With DFT-r2SCAN, we obtain for Cu2ZnAl (P4/mmm, tetragonal) a maximum ρλ over the transport axes of 10.6 ×10⁻¹⁶ Ω m².
Calculations on Zr4RhIr (I422, tetragonal) with DFT-r2SCAN yield a maximum ρλ over the transport axes of 14.1 ×10⁻¹⁶ Ω m².
With DFT-r2SCAN, we obtain for La4RuZn2 (C2/m, monoclinic) a maximum ρλ over the transport axes of 19.8 ×10⁻¹⁶ Ω m².
Calculations on MnRhZn6 (P-6m2, hexagonal) with DFT-r2SCAN yield a maximum ρλ over the transport axes of 18.1 ×10⁻¹⁶ Ω m² and a charge-current spin polarization Pj of 70 %.
Calculations on BiGaTi2S6 (P2_1/m, monoclinic) with DFT-r2SCAN yield a maximum ρλ over the transport axes of 594 ×10⁻¹⁶ Ω m² and a charge-current spin polarization Pj of 100 %.
Calculations on La12MgGe5 (Immm) with DFT-r2SCAN yield a maximum ρλ over the transport axes of 56.3 ×10⁻¹⁶ Ω m² and a charge-current spin polarization Pj of -12 %.
With DFT-r2SCAN, we obtain for Ba2RhAuGa (P4/nmm, tetragonal) a maximum ρλ over the transport axes of 105 ×10⁻¹⁶ Ω m².
With DFT-r2SCAN, we obtain for SrRhCu2Ga4 (R-3m, rhombohedral) a maximum ρλ over the transport axes of 273 ×10⁻¹⁶ Ω m².
Calculations on Y4GaTeS2 (P2/m, monoclinic) with DFT-r2SCAN yield a maximum ρλ over the transport axes of 35.9 ×10⁻¹⁶ Ω m².
Calculations on TiV3Mo4 (P4/mmm, tetragonal) with DFT-r2SCAN yield a maximum ρλ over the transport axes of 5.70 ×10⁻¹⁶ Ω m².
Calculations on BaAu2In (Pnma, orthorhombic) with DFT-r2SCAN yield a maximum ρλ over the transport axes of 59.6 ×10⁻¹⁶ Ω m².
With DFT-r2SCAN, we obtain for W4Cr (I4/m, tetragonal) a maximum ρλ over the transport axes of 9.49 ×10⁻¹⁶ Ω m².
Calculations on Nb14InSn (Cmmm, orthorhombic) with DFT-r2SCAN yield a maximum ρλ over the transport axes of 12.8 ×10⁻¹⁶ Ω m².
With DFT-r2SCAN, we obtain for Ca2MgZn4Ge3 (P-4m2, tetragonal) a maximum ρλ over the transport axes of 118 ×10⁻¹⁶ Ω m².
With DFT-r2SCAN, we obtain for Sc2Ru5AlSi2 (P4/mbm, tetragonal) a maximum ρλ over the transport axes of 25.3 ×10⁻¹⁶ Ω m².
With r2SCAN+rVV10, we obtain for Y2Ag3GeTe6 (C2/m, monoclinic) a maximum ρλ over the transport axes of 107 ×10⁻¹⁶ Ω m².